{"formula": "NaLiSe", "sg": "F-43m", "xc": "r2SCAN+D3(BJ)", "energy of mixing from Li2Se and Na2Se in the Fm-3m structure [meV/atom]": 62.47}